precursor complex in the gas-phase ligand metathesis of Ta(CH3)3Cl2 with Si2H6 giving TaH(CH3)3Cl and SiH3SiH2Cl, spin multiplicity 1 / PW6B95-D3(BJ)//ωB97X-D3(BJ) (remark: not checked against measurements) / H − H(separated reactants) at 298 K: -13.4 kJ/mol
isolated neutral Sr–Pt atom pair, lowest electronic state found, relative to the separated-atom limit / scalar-relativistic PBE0 (remark: not checked against measurements) / interaction energy at a separation of 0.35 Å: 10034.4 eV / interaction energy at a separation of 0.4 Å: 6912.2 eV / interaction energy at a separation of 0.45 Å: 4858.5 eV / interaction energy at a separation of 0.5 Å: 3443.0 eV / interaction energy at a separation of 0.6 Å: 1840.7 eV / interaction energy at a separation of 0.7 Å: 1065.3 eV
AlMe2Cl adsorbed on AlN(10-10), with one F on each top Al and one H on each top N, coverage 1.08 per nm², intact / r²SCAN+rVV10 (remark: not checked against measurements; counts from the monomer, though the vapour can be largely dimers) / ΔE_ads (negative means binding): -1.18 eV
ZrO2:Ge (Pca2₁, Ge on 6.25% of cation sites), (001) film, +2% biaxial strain, Zr30Ge2O64 SQS cell, homogeneous polarization switching via the tetragonal phase / r²SCAN+rVV10 / V‡ per cation site: 34.93 Å3 / theoretical energy band gap (at the transition state): 4.38 eV
monoclinic (P21/c) HfO2 with Ti on 3.12% of the cation sites, stress-free, one quasi-random Hf31TiO64 cell / DFT (LDA) / mean static relative permittivity at constant strain: 18.0 / lowest principal clamped static permittivity ε^S: 14.5 / second-largest principal static permittivity at constant strain: 18.7 / largest principal static dielectric constant at fixed strain: 20.9
α-alumina in R-3c, substitutional Os impurity at the Al site (Os_Al), spin magnetic moments of 1 and 0 μB in charge states 0 and -1, respectively / hybrid DFT (HSE06) (remark: such energies were too low in their lab check) / classical (Franck-Condon) emission energy for radiative electron capture at charge 0: 2.08 eV / vertical photoionisation energy for electron release from charge state -1: 4.32 eV / vertical emission energy for radiative capture of a hole by the defect in charge state -1: 3.80 eV / vertical optical ionization energy, hole to the valence band, initial charge state 0: 6.03 eV
amorphous SiO2 on amorphous InGaZnO4 (model 2), model's 10 O atoms bonded to two Ga and one Zn in the amorphous InGaZnO4 in a stack / PBEsol on HSE06 geometries (remark: atoms' shifts narrowly missed their lab check; one small model of the interface) / average O 1s binding-energy shift in the initial-state approximation, referenced to the mean of the oxygen atoms inside the amorphous InGaZnO4: -0.06 eV / min. initial-state O 1s CLS (vs. a-InGaZnO4 interior average): -0.48 eV / max. initial-state O 1s BE shift (vs. mean BE inside the a-InGaZnO4): 0.44 eV
Cl in-diffusion at θ-CuAl2(001) (Al termination), Cl areal density 1.4 nm⁻², from the energetically preferred site in the top 2.15 Å to that 2.15–4.3 Å below the surface / BEEF-vdW on rescaled rev-vdW-DF2 geometries (remark: not checked against measurements) / overall energy barrier without zero-point correction: 0.65 eV
amorphous In-Ga-O with In:Ga = 1:1, O atom (neighbours Ga at 1.98 Å (which has 5 O), In at 2.18 Å (6 O), In at 2.24 Å (6 O), In at 2.45 Å (4 O); 3.63 Å from the defect) at an O vacancy holding one H (charge -1; as H on metal; the missing O was bonded to 3 In; nearest metals In at 1.7 Å, In at 1.9 Å, In at 2.4 Å, Ga at 3.4 Å and In at 3.4 Å) / r²SCAN ΔSCF (remark: not checked against measurements; a learned potential made the glass; metals trap two of the electrons, and in HSE06 such forms are almost never as stable as charge +1; without the cell's charged background, about 0.2 eV higher per unit of positive charge) / XPS chemical shift ΔEb of the O 1s level relative to its mean in the defect-free film: -0.44 eV
Sc-substituted wurtzite GaN (8.33% cation-site substitution), (0001) film, εxx = εyy = 0%, single SQS cell (Ga44Sc4N48) / DFT (LDA) (remark: not checked against measurements) / thickness-mode electromechanical coupling coefficient kt²: 2.8 %
hydroxylated monoclinic ZrO2(-111), with 4.5 bridging OH per nm², reaction [C5H7O2]* + Ru(EtCp)2 → EtCp* + [C5H7O2]Ru(EtCp)* (Ru(EtCp)2 = bis(ethylcyclopentadienyl)ruthenium) at a full inhibitor layer of acetylacetone (enol) (bound by Hacac + OH* → C5H7O2* + H2O; 3.0 per nm²), 1.33 nm² cell / optB88-vdW//r²SCAN+rVV10 (remark: not checked against measurements; from a constrained structure, not a true saddle) / transition-state energy referenced to the reactants at infinite separation: 5.10 eV / barrier height measured from the adsorbed state: 5.98 eV
BaPd4B in Pnma, r2SCAN structure, axes b < a < c / PBEsol + Boltzmann transport with a constant mean free path (remark: not checked against measurements) / Δρ⊥/ρ0 (orbital, averaged over three axes, Bλ = 100 T·nm): 4.3 % / Δρ⊥/ρ0 (orbital, averaged over three axes, Bλ = 1000 T·nm): 100 % / longitudinal orbital MR ratio [ρ(B) − ρ(0)]/ρ(0) at Bℓ = 100 T nm, three-axis mean: 2.4 % / longitudinal orbital MR ratio [ρ(B) − ρ(0)]/ρ(0) at Bℓ = 1000 T nm, three-axis mean: 37 %
2×1-reconstructed Si(100) slab with both atoms of every dimer singly Cl-terminated, I atom (in HfI3; bonded to Hf; one of 3 alike) of reacted HfI4 (split into ClHfI3 (with Cl from the slab, with no bond to the surface) and I (on Si)), adsorbate coverage of 0.85 per nm² / r²SCAN+rVV10 (remark: other products may be lower) / I-Hf bond distance: 2.66 Å / perpendicular height above the outermost heavy atom of the adsorbate-free substrate: 3.3 Å
bare, flat (111) face of bcc molybdenum, simulation cell covering 155 Å² of surface / DFT (r2SCAN) (remark: not checked against measurements) / share of surface-reflected electrons that conserve k∥: 1 / interband reflection probability of electrons: 0.46
reaction Ru(Me-amd)2(CO)2* + O* → Ru(CH3NC(CH3)NCH2)(Me-amd)(CO)2* + OH* on Ru(10-11), Me-amd: N,N'-dimethylacetamidinate / rev-vdW-DF2 (remark: a lower path, on which other bonds change too, may exist) / r(C···H) of the scissile bond in the transition structure: 1.35 Å / H-O bond length in the transition state (forming bond): 1.27 Å / imaginary frequency of the transition state (magnitude, rigid slab): 1429 cm-1 / net charge on the adsorbate at the saddle point (Bader partitioning): -1.91 e / zero-point vibrational energy correction to the forward reaction barrier: -0.12 eV
pentatitanium trisilicide in P6_3/mcm, Ru in solid solution, chemical potentials bounded by the elemental phases or spontaneous vacancy formation, competing compounds not considered / PBEsol on r²SCAN geometries (remark: not checked against measurements) / Ti-rich equilibrium activation enthalpy of interstitial diffusion, with its most stable site as the zero of energy: 1.79 eV / Si-rich equilibrium activation enthalpy of interstitial diffusion, with its most stable site as the zero of energy: 2.90 eV
Sn4Sr in Cmcm, r2SCAN-optimized geometry with lattice parameters a < c < b / DFT (PBEsol) / G/A (ballistic) across (111): 0.581 ×10¹⁵ S/m²
am-InGaZnO4, In atom (bonded to 5 O; 3.02 Å from the defect) at an O vacancy holding one H (charge -1; as H on metal; the missing O was bonded to 1 In, 1 Ga and 2 Zn; nearest metals Zn at 1.9 Å, Zn at 2.1 Å, In at 2.7 Å, Ga at 2.7 Å and Zn at 3.1 Å) / DFT (r2SCAN) (remark: not checked against measurements; a learned potential made the glass; metals trap two of the electrons, and in HSE06 such forms are almost never as stable as charge +1; without the cell's charged background, about 0.2 eV higher per unit of positive charge; with the core hole its sign may differ) / In 1s XPS binding energy shift (initial-state approximation) referenced to the mean of all In sites in the defect-free film: -0.28 eV / initial-state In 1s core-level shift (CLS) from the same atom's binding energy in the pristine structure: -0.24 eV
a-SiO2 with 4.1 OH/nm², etch step (*O)3SiF + HF(g) + H2O(g) → (*O)2SiF2 + *OH + H2O(g) (HF breaking the Si-O back bond, with H2O as the proton's relay), initial Si site coordination: 1 F at 1.58 Å + 3 O at 1.60/1.61/1.63 Å, A_cell = 1.45 nm² / ωB97M-V//r²SCAN+rVV10 (remark: r2SCAN+rVV10 missed its lab check on barriers; one patch of a glass that a learned potential made; one site of one small amorphous model; the reference surface relaxed to a lower form; the surface is metastable, as it has a lower form) / barrier height measured from the adsorbed state: 0.93 eV / energy of the TS referenced to the separated reactants: -0.26 eV / activation energy of the reverse reaction, measured from the adsorbed products: 1.72 eV
amorphous SiBCN with 8 at.% H (Si28B24N54C8H10 model), one Ar atom / PBE0-D3(BJ) on r²SCAN+rVV10 geometries (remark: not checked against measurements; the glass is a bond-switching model) / permeation energy barrier ΔE_perm (top of the easiest pathway through the glass, with the free gas as zero), median value for 5 cells: 1.45 eV
gas-phase reaction ZrCl3(NEtMe) → ZrCl2(NEtMe) + Cl / r²SCAN-D4//PBE0-D3(BJ) (remark: not checked against measurements) / bond dissociation enthalpy (BDE) at 298 K: 489.9 kJ/mol
initially clean Cu(110) after adsorption of 11.2 O atoms per nm², simulation cell with a 0.72 nm² cross-section parallel to the surface / r²SCAN+rVV10 (remark: a rebuilt layer, which a real surface needn't reach; from a provisional projection; r2SCAN+rVV10's magnetism here may be an artefact) / average back-bond ICOHP to Cu before surface modification (bonds that stay intact, surface Cu that receives 1 added O): -0.82 eV / average back-bond ICOHP to Cu after surface modification (unbroken bonds, surface Cu with 1 added O): -0.79 eV
cyclo[CH(SiI2)CHCHCHCH] adsorbed on Si-terminated PtSi(011) (axes b < a < c) / rev-vdW-DF2 / adsorbate net charge from Bader charge analysis: -0.80 e / work function change upon adsorption at one adsorbate per 1.58 nm²: -0.42 eV / harmonic ν_max of the adsorbate: 3102 cm-1
a-InGaZnO (In:Ga:Zn = 2:1:2), O atom (bonded to 3 In; to 4 In without the defect; 2.85 Å from the defect) at an O vacancy (charge +2; the missing O was bonded to 2 In and 2 Zn; nearest metals Zn at 1.8 Å, In at 2.3 Å, Zn at 2.9 Å, In at 2.9 Å and Zn at 3.2 Å) / HSE06 on r²SCAN geometries (remark: such values missed their lab check; a learned potential made the glass; the sign means little, as η is near 1) / ¹⁷O quadrupolar coupling constant C_Q: -4.91 MHz
coincidence interface of C54 TiSi2(001) with Ta-terminated WC-type TaN(0001), surface cells 7:19, twist θ = 4.2°, ε(TaN) = -1.2% and -1.8%, a < b < c / r²SCAN+rVV10 (remark: not checked against measurements; an idealized interface) / work of cleavage in TiSi2, interfacial layer retained at the interface: 3.37 J m⁻²
a (110) superlattice of rutile TiO2 and SiO2, 3 and 1 cation planes in turn, stress-free, space group Pmma, the ideal rutile cell's axes a ≤ b, single domain at 0 K and fixed strain / r²SCAN+rVV10 with PBEsol's Born charges and ε∞ (remark: this method missed its lab check; functionals give different space groups; undoped rutile TiO2 comes out much too soft) / lowest principal static k-value: 43.4 / median eigenvalue of the static permittivity tensor εs: 69.3 / maximum static dielectric eigenvalue ε_max: 186
dissociation of adsorbed cyclo[CH(O)CHCHCHCHCH] into adsorbed C6H6 and O on the Rh(211) surface / RPBE//rev-vdW-DF2 / forward barrier Ea,fwd, referenced to the adsorbed reactant: 0.69 eV
α-germanium, substitutional Bi (Bi_Ge), μi = μi(pure element) for every species / r²SCAN with HSE06 band edges (remark: an unsure finite-size correction; not checked against measurements) / formation energy with the Fermi level at midgap: 1.27 eV / q minimizing the formation energy E_f(q) at EF = Eg/2 above the VBM: 1 e
a-InGaZnO (In:Ga:Zn = 4:2:3), O atom (of a hydroxyl; neighbours Zn at 1.94 Å (which has 5 O), In at 2.11 Å (5 O); H at 1.017 Å; 1.02 Å from the defect) at interstitial H (charge +1; as a hydroxyl; nearest metals Zn at 2.3 Å, In at 2.4 Å, Ga at 2.5 Å, Zn at 2.7 Å and In at 3.0 Å) / DFT (r2SCAN) (remark: not checked against measurements; a learned potential made the glass; includes a lasting rearrangement of the glass; without the cell's charged background, about 0.2 eV higher per unit of positive charge; with the core hole its sign may differ) / O 1s XPS binding energy shift (initial-state approximation) referenced to the mean of all O sites in the defect-free film: 0.10 eV / initial-state O 1s core-level shift (CLS) from the same atom's binding energy in the pristine structure: 0.61 eV
hafnium oxide in Pca2_1, substitutional Mo impurity at the Hf site (Mo_Hf) / DD-RSH-CAM / most positive stable charge state: 2 e / lowest value of q among the stable charge states: -4 e
diamond (carbon), substitutional Cu (Cu_C), spin magnetic moments of 2 and 1 μB in charge states -1 and -2, respectively / DD-r²SCAN (remark: such values missed their lab check) / classical (Franck-Condon) emission energy for radiative electron capture at charge -1: 1.26 eV / vertical photoionisation energy for electron release from charge state -2: 1.58 eV / vertical emission energy for radiative capture of a hole by the defect in charge state -2: 4.01 eV / vertical optical ionization energy, hole to the valence band, initial charge state -1: 4.32 eV
gas-phase dissociative electron attachment e⁻ + SiMe3I → SiMe3 + I⁻ / r²SCAN-D4//ωB97X-D3(BJ) (remark: not checked against measurements) / thermochemical onset at 0 K: 0.42 eV